DFT results

Ag₄Ga intermetallic in Fdd2
functional: r²SCAN
400–700 nm absorption cross section per volume of a sphere in water in the small-particle limit: 17 μm²/μm³
700–1350 nm absorption cross section per volume of a sphere in water in the small-particle limit: 2.5 μm²/μm³

C7H8N2 in I-4
functional: HSE
computed min. direct gap: 4.63 eV
computed band gap including spin-orbit coupling: 4.62 eV

CsAuI₂Br in I4/mmm
functional: r2SCAN+rVV10
n(Cs 5p) per atom summed over filled states: 6.0
barycentre of the filled part of the Cs 5p band referenced to the valence band edge E_v: -7.77 eV
n(Au 5d) per atom summed over filled states: 9.5
barycentre of the filled part of the Au 5d band referenced to the valence band edge E_v: -3.67 eV
n(I 5p) per atom summed over filled states: 5.3
barycentre of the filled part of the I 5p band referenced to the valence band edge E_v: -1.95 eV

CsZr₂(AsO₄)₃ in R-3c
functional: r²SCAN
computed band gap: 5.39 eV